DFT results

Within r2SCAN+D3(BJ), Hg substituting for Na in Cs2NaLi3As2 (space group Pm) (1 in 4) (remark: doubtful: it includes the strain energy of another functional's geometry) is found to have an energy of substitution of 0.8 eV. Within r²SCAN, Ag5SbZn (space group P4/mmm, No. 123) is found to have a bulk modulus K of 81 GPa. Within PBEsol, the (10-10) surface of FeCoSi (space group P-62m) (5.1 Å film) is found to have a calculated bandgap energy of 0.0 eV. A neutral As vacancy (V_As) (site 2 of 4) in ordered Zr0.75Ti0.25As (space group P3m1, No. 156) (relative to the pure elements, supercell of 32 atoms) was studied in optB86b-vdW (remark: doubtful: it includes the strain energy of another functional's geometry), where its ΔEf equals 4.0 eV. the (1 0 0) As4BeCdSn2 surface (space group I-4, No. 82) (d_slab = 14.5 Å) was studied in HSE06, where its VBM depth below vacuum equals 5.0 eV. Within mTASK, the (001) surface of KAs (space group P212121) (17.3 Å film) is found to have a VBM depth below vacuum of 1.2 eV. A Ba-for-Mg substitution (Ba_Mg) (12-fold site) in Mg2Si (space group Pnma, No. 62) (1 in every 16 substituted) was studied in SevenNet-l3i5 (machine-learned potential), where its energy of substitution equals 0.0 eV. the (1 0 1) CoLaSb2 surface (space group P4/nmm, No. 129) (d_slab = 11.9 Å) was studied in r²SCAN, where its magnetization M equals 0.4 μ_B/atom. Within AM05, AuNi5Se8 (space group F-43m, No. 216) is found to have a DOS within ~0.4 eV of EF of 0.641 states/eV per atom. Li substituting for Cu (next to 8 In and 2 Ni) in NiAgCu2In8 (space group C222) (1 in 6) was studied in HISS, where its DOS within ~0.4 eV of EF equals 0.310 states/eV per atom. Within LDA, substitutional W (W_Sn) in α-Sn (space group Fd-3m, No. 227) (1 in every 32 substituted) (remark: doubtful: a missing or small moment may come from starting with too little spin, or none) is found to have a DOS within ~0.4 eV of EF of 0.273 states/eV per atom. Within HSE06, TiSi3O8 (space group P3m1) (remark: doubtful) is found to have an electron effective mass m* of 4.42 m0. Within PBEsol, Ba2F6Mg (space group I4/mmm, No. 139) (remark: without LO-TO splitting) is found to have a highest-frequency Γ mode without LO–TO splitting of 534 cm-1. the (10-10) Cu2LaMg surface (space group P6_3/mmc, No. 194) (d_slab = 4.0 Å) was studied in r2SCAN+SOC (remark: doubtful: it includes the strain energy of another functional's geometry), where its surface energy per unit area equals 1.3 J/m^2. Within HSE06, the (311) surface of NbRh3 (space group Pm-3m) (4.6 Å film) is found to have a vacuum work function of 4.4 eV. the (0001) Mg3Zr4 surface (space group P6_3/m, No. 176) (d_slab = 9.9 Å) was studied in PBEsol, where its vacuum work function equals 4.1 eV. Cu2GeHgSSe3 (space group Cm, No. 8) was studied in PET-MAD-S 1.6 (machine-learned potential), where its ΔHf equals -0.3 eV/atom. the (0001) Br6Cs2Ta surface (space group P-3m1, No. 164) (d_slab = 12.5 Å) was studied in HSE06 (remark: doubtful: it includes the strain energy of another functional's geometry), where its surface energy per unit area equals 0.0 J/m^2. A neutral N vacancy (V_N) in AlN2Ti3 MAX phase (48-site supercell) was studied in vdW-DF2, where its DOS within ~0.4 eV of EF equals 0.504 states/eV per atom. Within PBEsol, the (1 0 0) Ga3NPSb surface (space group Imm2, No. 44) (d_slab = 7.3 Å) is found to have a calculated bandgap energy of 0.0 eV. Within PBEsol, the (0001) surface of Mg3Hf3Zr (space group P63/m) (4.9 Å film) is found to have a vacuum work function of 3.9 eV. Within BEEF-vdW, Cr substituting for Nb in TiNb2Mo3 (space group P4/mmm) (1 in 8) is found to have a DOS within ~0.4 eV of EF of 1.041 states/eV per atom. O2Zr3 (space group R-3c, No. 167) was studied in MS1 (remark: doubtful: it includes the strain energy of another functional's geometry), where its ΔHf equals -2.2 eV/atom. A Ti-for-Ge substitution (Ti_Ge) in Bi4GeTe7 (space group P-3m1, No. 164) (1 in every 4 substituted) was studied in r²SCAN (remark: doubtful: the moment doesn't fit the electron count, so bands are partly filled on this k-mesh), where its net magnetic moment of the simulation cell (spin only) equals 1.864 Bohr magnetons and its maximum local spin moment equals 1.538 Bohr magnetons.